Computed values

chlorine-terminated silicon (111) surface (one Cl per topmost atom) after replacing 7.8 chlorine atoms per square nanometer with fluorine, recoil ejection of F from the surface, single trajectory, topmost F bonded to 1 surface Si atom and given 6.741 eV of kinetic energy along the outward normal, 1.15 nm² supercell, T = 0 K; r2SCAN molecular dynamics; gain in potential energy (at 6.85 fs) 1.76 eV; gain in potential energy (at 15.34 fs) 3.55 eV; gain in potential energy (at 26.68 fs) 4.78 eV; gain in potential energy (at 39.22 fs) 5.50 eV; gain in potential energy (at 58.15 fs) 5.93 eV
reconstructed bare m-HfO2 (001), with O swapped for 2 Cl at 2.8 nm⁻², recoil ejection of Cl from the surface, Cl atom 2.26 Å below the topmost atom, with 3 Cl-Hf bonds to the surface, 7.568 eV recoil along the outward surface normal, 1.06 nm² cell, 0 K, single trajectory; r2SCAN molecular dynamics; gain in potential energy (at 73.26 fs) 4.68 eV; gain in potential energy (at 89.57 fs) 5.16 eV; gain in potential energy (at 104.3 fs) 5.46 eV
a-SiO2 surface at a free OH coverage of 1.4 per nm², one impact of a neutral 50 eV Ar atom, impact at θ_i = 75°, aimed 1.09 Å off O lying 0.7 Å below the top and 0.87 Å off Si lying 1.7 Å below the top, slab held at 0 K, depths counted downward from the highest host atom, negative above it; r2SCAN molecular dynamics (remark: the total energy wasn't well conserved; one trajectory, not a mean; a learned potential made the glass); gain in potential energy (at 0.8 fs) -0.01 eV; gain in potential energy (at 5 fs) -0.01 eV; gain in potential energy (at 9.2 fs) -0.02 eV; gain in potential energy (at 13.4 fs) -0.03 eV; gain in potential energy (at 17.6 fs) -0.04 eV; gain in potential energy (at 21.7 fs) -0.04 eV
clean GaAs(110) surface after addition of 8.9 Cl/nm², recoil ejection of GaCl3 from the surface, 0.6829 eV center-of-mass recoil of GaCl3 along the outward normal, with its Ga atom 1.78 Å below the highest atom and 1 Ga-Cl bond to the substrate, cell area 1.35 nm², T = 0 K, one trajectory; r2SCAN molecular dynamics; gain in potential energy (at 60.88 fs) 0.13 eV; gain in potential energy (at 136.79 fs) 0.28 eV; gain in potential energy (at 226.1 fs) 0.38 eV; gain in potential energy (at 333.27 fs) 0.44 eV; gain in potential energy (at 471.7 fs) 0.48 eV
initially clean Al(111) with 29.0 F atoms added per nm², recoil ejection of F from the surface, 0.83 nm² slab at 0 K, outermost F with 2 bonds to substrate Al, launched at 10.41 eV along the outward normal, single run; r2SCAN molecular dynamics (remark: the fragment may still share charge with the slab where its flight was stopped); gain in potential energy (at 5.35 fs) 1.32 eV; gain in potential energy (at 11.3 fs) 3.43 eV; gain in potential energy (at 16.98 fs) 4.84 eV; gain in potential energy (at 24.87 fs) 6.00 eV; gain in potential energy (at 34.03 fs) 6.72 eV; gain in potential energy (at 42.61 fs) 7.07 eV
β-Si3N4 (10-10), starting from the bare surface, with 3 O in place of 2 N at 3.0 per nm², recoil ejection of Si from the surface, outward normal kick of 21.42 eV, Si site with 2 Si-N and 2 Si-O bonds to the surface, 0.88 Å down from the uppermost atom, 1.32 nm² surface cell at 0 K, one trajectory; r2SCAN molecular dynamics; gain in potential energy (at 4.55 fs) 3.08 eV; gain in potential energy (at 9.68 fs) 6.05 eV; gain in potential energy (at 14.29 fs) 6.95 eV; gain in potential energy (at 20.15 fs) 8.76 eV; gain in potential energy (at 26.53 fs) 11.07 eV; gain in potential energy (at 32.64 fs) 12.89 eV
initially bare Cu(110), then modified (added S: 11.2 per nm²), recoil ejection of S from the surface, kick along the outward normal to the S atom, which has 4 S-Cu bonds to the surface and is outermost, 0.72 nm² cell at 0 K, one trajectory after a recoil of 6.542 eV; r2SCAN molecular dynamics; gain in potential energy (at 104.25 fs) 5.60 eV
HF/Ge(100) at a coverage of 6.3 HF per nm² (starting from the clean p(2×2) buckled-dimer surface), recoil ejection of HF from the surface, 1.415 eV recoil of HF as a whole along the outward surface normal, no covalent bonds to the surface, F outermost, 1.28 nm² cell, 0 K, single trajectory; r2SCAN molecular dynamics (remark: may be off, as the trajectory didn't conserve energy well); gain in potential energy (at 136.3 fs) 0.68 eV; gain in potential energy (at 163.3 fs) 0.84 eV; gain in potential energy (at 191.8 fs) 0.80 eV
bare Si0.5Ge0.5(100)-p(2×2) with asymmetric dimers, one impact of a neutral 50 eV Ar atom, impact at θ_i = 75°, aimed 1.37 Å off Ge lying 1.4 Å below the top and 1.78 Å off Si lying 0.9 Å below the top, slab held at 0 K, depths counted downward from the highest host atom, negative above it; r2SCAN molecular dynamics (remark: one trajectory, not a mean); gain in potential energy (at 0.8 fs) 0.00 eV; gain in potential energy (at 5 fs) 0.03 eV; gain in potential energy (at 9.2 fs) 0.08 eV; gain in potential energy (at 13.4 fs) 0.11 eV; gain in potential energy (at 17.6 fs) 0.08 eV; gain in potential energy (at 21.8 fs) 0.03 eV
unterminated wurtzite-phase ZnO(10-10), recoil ejection of Zn from the surface, Zn atom 0.34 Å below the topmost atom, with 3 Zn-O bonds to the surface, 9.847 eV recoil along the outward surface normal, 1.34 nm² cell, 0 K, single trajectory; r2SCAN molecular dynamics; gain in potential energy (at 110.18 fs) 7.07 eV; gain in potential energy (at 146.18 fs) 7.61 eV